DFT results

Q: What does r²SCAN give for P42/nmc tetragonal Hf0.25Zr0.75O2, Sr on 6.25% of cation sites, compensating O vacancies on 3.12% of O sites (fully relaxed, single Zr23Hf7Sr2O62 SQS) (remark: not checked against measurements; the tetragonal cell is distorted, and is tetragonal only on average; nearer to cubic than to tetragonal)?
A: The average high-frequency dielectric constant ε∞ is 4.88.

Q: What does r²SCAN give for InSb (F-43m) with Zn on 6.25% of the In sites (9.0×10²⁰ cm⁻³) (periodic array of neutral dopants, at the undoped r2SCAN+rVV10 lattice, no spin-orbit coupling) (remark: not checked against measurements)?
A: The Fermi level position below the VBM in a rigid-band model of the undoped host with the same number of holes is 0.307 eV and the DOS(EF) of the pristine host under equivalent rigid-band hole doping is 4.8e+21 per eV per cm³.

Task: estimate the r2SCAN+rVV10 result for a surface N atom (bonded to 2 H and Si, and to Cr of the adsorbate; donating an H bond to N; level with the adsorbate-free surface's top heavy atom) beside the adsorbed product of the step Cr(CO)6 → Cr(CO)5* + CO on β-Si3N4(0001) with 6.0 NH2 and 6.0 NH per nm² (coverage 0.67 per nm²) (remark: the product may have lower forms).
Answer: smallest bonded N–H distance 1.02 Å, longest N–H bond 1.03 Å, nitrogen–silicon bond length 1.77 Å, r(N_surf–Cr_ads) 2.23 Å and r(H···N) as hydrogen-bond donor 1.97 Å

Q: What does HISS give for an O vacancy with added NH near the interface of amorphous HfO2 on amorphous In2O3 (1.0 Å into the amorphous HfO2 from interface 1) (remark: one site in one model; a lower structure may be missing; the passivant doesn't stay bonded at the defect; the defect moves or rebonds away from this site; a nearby site is lower; a lower state of another sort isn't counted; includes a wider rearrangement of the stack; its depth differs with its charge; not checked against measurements)?
A: The reaction energy of passivation referenced to N2 and H2 molecules (exothermic < 0), Fermi level at amorphous In2O3 mid-gap is -1.42 eV and the ΔE_rxn for passivation from NH3 releasing H2 (exothermic negative), at mid-gap EF of amorphous In2O3 is -0.19 eV.

Task: estimate the PBEsol on r2SCAN geometries result for vacancy-mediated Os diffusion in IrO2 (space group P42/mnm) (at an Ir lattice site with a paired Ir vacancy, rich limits bounded by the pure elements or by spontaneously forming vacancies, no competing compounds included) (remark: the same calculation in r2SCAN missed its lab check; diffusion in real samples may be far faster).
Answer: diffusion activation energy at the equilibrium vacancy concentration under Ir-rich conditions 7.64 eV and diffusion activation energy at the equilibrium vacancy concentration under O-rich conditions 4.98 eV

Task: estimate the r2SCAN+rVV10 on rescaled rev-vdW-DF2 geometries result for the Al-terminated NiAl(100) slab with Ti substituted at one Al site 5.7 Å below the surface (remark: the same calculation in rev-vdW-DF2 missed its lab check on pure metals; the clean slab may be magnetic).
Answer: E_sub (Ti replacing Al, solid Ti and Al as references) 0.60 eV

Q: What does r2SCAN+rVV10 give for an O vacancy near the interface of SiO2 on polar Al0.25Ga0.75N surfaces (5.9 Å into the amorphous SiO2 from interface 1, the metal face, (0001), of Al0.25Ga0.75N against SiO2, total charge 0, reaction: among the atoms of Si-Si + a free H atom, a step that forms Si-H) (remark: one path at one site in one model; a more direct path may be much lower; the start was held apart, and is no minimum; a doubtful saddle; no saddle lies above both ends; not checked against measurements)?
A: The forward energy barrier is 0.00 eV.

Q: What does ωB97X-D3(BJ) give for the reactant-side complex (gas-phase protolysis, Al(CH3O)(CH3)Cl + CH3OH → Al(CH3O)2Cl + CH4) (calculated as a singlet)?
A: The distance between the H and C atoms that become bonded in the reaction is 3.27 Å and the H-C Mayer bond order (bond formed by the reaction) is 0.00.

Task: estimate the harmonic transition-state theory on RPBE//rev-vdW-DF2 result for the reaction SiH2F2* → SiH2F* + F* on Si-terminated HfSi(210) (axes b < c < a) (remark: no saddle, as the path falls straight to the products).
Answer: log10 of the rate constant of the forward reaction in s⁻¹ at 200 °C 9.0, log10 of the rate constant of the forward reaction in s⁻¹ at 300 °C 9.7, log10 of the rate constant of the forward reaction in s⁻¹ at 400 °C 10.2, base-10 logarithm of the per-site reverse rate constant in s⁻¹ at 300 °C and unit coverages 8.2 and reactive sticking coefficient at 300 °C (log10) -1.6

Q: What does r²SCAN give for In-site Ge in the core of the 90° In-core Shockley partial in InP (space group F-43m) (Burgers vector 1/6⟨112⟩, line along ⟨110⟩, glide plane (111), core structure: glide set, with the double-period reconstruction, one defect per 16.7 Å of line) (remark: this method missed its lab check in Si; includes the potential of a charged line, which depends on the cell)?
A: The binding energy to the dislocation in charge state +1 (positive = attractive) is 0.91 eV.

Task: estimate the r²SCAN result for Mo-doped MgZnO2 (Pmc2₁), 12.5% Mo_Mg, 2.6×10²¹ cm⁻³ (ordered alloy, periodic array of neutral dopants, at the undoped r2SCAN lattice, site symmetry 1, no spin-orbit coupling) (remark: not checked against measurements; the host is distorted throughout the cell; another form is close in energy, and other methods may prefer it).
Answer: ΔE_VBM (doped minus undoped, host cores aligned) -0.086 eV, valence-band-edge spectral weight after doping 71 %, atom-projected weight of Mo at the valence band edge EV 0.5 % and Ev(minority spin) − Ev(majority spin) 0.021 eV

Q: What does PBEsol ΔSCF on r2SCAN+rVV10 geometries give for a Si atom (bonded to 2 H and 2 N) of intact adsorbed SiH2(NMe2)2 on HfO2 (amorphous, 6.7 surface OH per nm²) (0.84 nm⁻² coverage) (remark: not checked against measurements; one small patch, and a learned potential made the glass)?
A: The core-level Si 2p3/2 binding-energy shift (relative to Si bonded to 2 H and 2 N in gaseous SiH2(NMe2)2) is -0.53 eV.

Q: What does DD-r2SCAN give for a complex of a Si antisite on the Hf site and a B dopant on a Si site in zircon-type HfSiO4 (most stable geometry for each charge state) (remark: the pair may not be bound; not checked against measurements)?
A: The lowest of the three principal elastic dipole components, charge -3, Fermi level pinned to the VBM (positive = lattice dilation) is 4.4 eV, the second-largest principal value of the elastic dipole tensor Pij at q = -3 with the Fermi level at the valence band edge (positive sign for expansion) is 10.6 eV and the largest principal value of the elastic dipole tensor in charge state -3 with the Fermi level at the VBM (positive for lattice expansion) is 12.3 eV.

Task: estimate the r2SCAN with HSE06 band edges result for a Re dopant on a Zr site in ordered Hf0.5Zr0.5O2 (space group P21) (atomically ordered alloy) (remark: a further charge may be stable).
Answer: highest stable charge state 3 e and lowest stable charge state -5 e

Task: estimate the PW6B95-D3(BJ)//ωB97X-D3(BJ) result for the protonolysis reaction Rh(CH2CHCH2)(CO)2(g) + PH3(g) → Rh(PH2)(CO)2(g) + CH3CHCH2(g) (remark: the same calculation in ωB97M-V missed its lab check on activation energies).
Answer: H(TS) − ΣH(isolated starting reactants) at 298 K for step 1 of 2 on the singlet path 51.4 kJ mol⁻¹

Q: What does HSE06 give for a Sb dopant on a N site in wurtzite AlN (charge +1, spin 1/2, about C3v symmetry, nucleus: Al with 4 N at 1.87 to 2.12 Å, 1 Sb at 2.55 Å and 3 Al at 2.61 Å, 2.55 Å from the atom with the most spin)?
A: The e²qQ/h of ²⁷Al is 13.4 MHz, the electric field gradient asymmetry parameter is 0.00, the Voronoi spin population of the atom is 0.089 electrons, the s contribution to the site's PAW-sphere spin magnetisation is -0.003 electrons, the l = 1 component of the spin population in the atom's PAW sphere is 0.015 electrons and the atomic d spin population ρd (PAW sphere) is 0.017 electrons.

Task: estimate the B3LYP-D4/C-PCM result for the aqueous cleavage of the Si-O bond of SiF3-OH by H3PO4 (3 further explicit waters, etchant at 1 mol/L, associative path) (remark: this method missed its lab check; rough, as its top isn't a saddle).
Answer: free energy rise between the two structures that determine the ωB97M-V barrier (25 °C) 25.1 kJ mol⁻¹

Q: What does rev-vdW-DF2 give for CH2CCHNCH on θ-CuAl2(101), Al/Cu termination?
A: The shortest adsorbate-to-substrate C–Al bond distance is 2.01 Å, the shortest adsorbate-to-substrate C–Cu bond distance is 2.03 Å, the shortest adsorbate-to-substrate N–Al bond distance is 1.94 Å, the maximum C-H bond length within the adsorbate is 1.10 Å, the maximum C-N bond length within the adsorbate is 1.41 Å and the max. C-C bond length (adsorbate) is 1.46 Å.

Q: What does LDA give for rock-salt ZnO with 4 Be for Zn in 16 formula units (one quasi-random cell, stress-free, space group P1, pseudocubic axes a ≤ b ≤ c, single domain at 0 K and fixed strain) (remark: not checked against measurements; the rock-salt cell is probably only metastable; the rock-salt cell is far from its ideal form; functionals give different forms of the rock-salt cell)?
A: The dielectric constant along c between fields of ±1 MV/cm is 19.4, the electric polarisation induced by a 1 MV/cm field in the less polarisable sense of the c axis is 1.61 μC cm⁻², the energy-storage density W at E = 1 MV/cm (E ∥ c, stiffer polarity) is 0.80 J/cm³, the induced polarization P_ind at E = 1 MV/cm (along c, softer polarity) is 1.65 μC cm⁻² and the volumetric energy density stored on charging to 1 MV/cm along c with the softer bias polarity is 0.83 J/cm³.

Task: estimate the r2SCAN+rVV10//rev-vdW-DF2 result for the reaction SiH2I2* → SiHI2* + H* on Si-terminated CoSi2(111) precovered with 1.8 PF3 per nm² (supercell area of 1.12 nm²) (remark: the same calculation in rev-vdW-DF2 missed its lab check on clean surfaces' barriers).
Answer: ETS − EIS, with the adsorbed reactant as initial state 0.46 eV and reverse activation barrier from the separately adsorbed products 1.78 eV

Q: What does HISS give for N_O near the interface of the SiO2-capped polar faces of GaN (2.0 Å into the amorphous SiO2 from interface 2, the N face, (000-1), of GaN against SiO2, at a site bonded to 1 Ga + 1 Si, Fermi level at the VBM of GaN, against N2 molecules and O2 molecules) (remark: one site in one model; not checked against measurements)?
A: The defect formation energy E_f for q = +2 is 2.53 eV, the defect formation energy E_f for q = +1 is 3.56 eV, the defect formation energy E_f for q = 0 is 5.21 eV and the defect formation energy E_f for q = -1 is 7.49 eV.

Q: What does harmonic transition-state theory on optB88-vdW//rev-vdW-DF2 give for IrF6(ads) → IrF5(ads) + F(ads) on Ir(111) at a B precoverage of 21.3 nm⁻² (supercell area of 1.03 nm²) (remark: the same calculation in rev-vdW-DF2 missed its lab check on clean surfaces' barriers; the surface itself rearranges; the search may have missed a lower arrangement of the layer; may be too fast, as any rise to the separated fragments isn't counted)?
A: The reactive sticking coefficient at 300 °C (log10) is 0.0.

Task: estimate the PBEsol result for the band of the antisymmetric Hf-Cl stretch of Cl bonded to Hf (one mode per cell) at the reacting site after the step Ge-O-H* + HfCl4 → Ge-O-HfCl3* + HCl (earlier: GeCl4 binds at O-H and loses Cl as HCl, then H2O replaces the grafted group's Cl with OH, releasing HCl (three times)) on α-cristobalite SiO2(101) with 4.9 single silanols per nm² (1.6 nm² cell) (remark: not checked against measurements; the product may have lower forms; less sure, as it couples to atoms that were held).
Answer: integrated IR absorption intensity per cell, polarised along the surface normal 0.2 km/mol

Q: What does ωB97M-V/C-PCM//B3LYP-D4 give for neutral Si–N hydrolysis of SiF3-NHSi(NH2)3 (Si3N4 cluster model) in water (3 additional explicit water molecules, pure water, associative mechanism) (remark: this method missed its lab check; in ωB97M-V/SMD it lies below a neighboring minimum, so is no barrier from that side)?
A: The Gibbs free energy of the second transition state (H transfer) relative to the separated reactants at 25 °C is 15.2 kJ mol⁻¹.

Q: What does HSE06 give for a complex of an O dopant on a C site and a Ge dopant on a Si site in 4H-SiC (4H polytype, charge +1, spin 1/2, on the hexagonal site of C and the quasi-cubic site of Si, about Cs symmetry, nucleus: Si with 4 C at 1.86 to 1.89 Å, 2.96 Å from the atom with the most spin)?
A: The Voronoi spin population of the atom is 0.025 electrons, the s contribution to the site's PAW-sphere spin magnetisation is 0.002 electrons, the l = 1 component of the spin population in the atom's PAW sphere is 0.003 electrons and the atomic d spin population ρd (PAW sphere) is 0.007 electrons.

Q: What does HSE06 on r2SCAN geometries give for an O atom (bonded to 4 In at 2.09 to 2.33 Å) in amorphous In-Ga oxide (In:Ga = 3:1) (defect-free, quenched sample 7) (remark: such values missed their lab check; a learned potential made the glass)?
A: The ¹⁷O quadrupolar coupling constant C_Q is -2.45 MHz.

Task: estimate the transition-state theory on rev-vdW-DF2 with r2SCAN+rVV10's prefactor result for O/anatase TiO2(101) (single adatom, bare surface) (remark: the same calculation in r2SCAN+rVV10 missed its lab check on barriers).
Answer: jump rate per path in the next-easiest direction after the easiest at 25 °C 4.8e-10 s⁻¹, jump rate per path in the next-easiest direction after the easiest at 100 °C 1.5e-05 s⁻¹, jump rate per path in the next-easiest direction after the easiest at 250 °C 2.2 s⁻¹ and jump rate per path in the next-easiest direction after the easiest at 400 °C 1600 s⁻¹

Q: What does HSE06 give for interstitial oxygen close to the interface between HfO2 and GaN(0001) (3.5 Å deep in amorphous HfO2, from the Ga-face GaN(0001) interface (no. 1), bonded to 3 Hf and 1 O (charge 0) or to 4 Hf (charge -2)) (remark: one site in one model)?
A: The M_tot (spin) for charge state -2 is 0.00 μ_B, the nearest-neighbor distance of the O atom, to Hf, charge state -2 is 2.002 Å and the intrinsic atomic orbital charge, O atom, q = -2 is -0.75 e.

Q: What does r²SCAN give for an O atom (bonded to 1 In and 2 Zn; to 2 In and 2 Zn without the defect; 2.77 Å from the defect) at an O vacancy holding two H (charge +2; as one H on metal and a hydroxyl; the missing O was bonded to 1 In and 3 Zn; nearest metals Zn at 1.9 Å, Zn at 2.0 Å, In at 2.2 Å, Zn at 2.2 Å and Zn at 2.8 Å) in non-crystalline In-Zn oxide of metal composition In:Zn = 1:2 (remark: such values missed their lab check; a learned potential made the glass)?
A: The ¹⁷O quadrupolar coupling constant C_Q is 4.81 MHz and the quadrupolar asymmetry parameter ηQ is 0.75.

Q: What does HSE06 on r2SCAN geometries give for Si2N2O (space group Cmc21) (sinoite structure, axes c < b < a, in tension along [001], other stresses relaxed) (remark: on a coarse k-mesh that may miss the band edges)?
A: The Eg at σ_max(r2SCAN) is 3.46 eV.

Q: What does r2SCAN-D4/SMD//B3LYP-D4 give for the H3PO4-facilitated splitting of the Si–N linkage of Si(NH2)3-NH2 (a molecular model of silicon nitride) by water in aqueous media (3 additional explicit water molecules, 1 M etchant, associative mechanism) (remark: this method missed its lab check; ωB97M-V's Si-N barriers are far below those from measured etch rates)?
A: The overall free-energy barrier ΔG‡ (25 °C, largest climb from the reactants or any earlier minimum) is 34.2 kJ mol⁻¹ and the log10 k (Eyring, per bond, k in s⁻¹, 25 °C, 1 M etchant) is 6.8.

Q: What does r²SCAN give for a Na interstitial defect in ordered Ga0.25Al0.75P (space group P-43m) (atomically ordered alloy)?
A: The Q_Bader(Na), q = +1 is 0.78 e.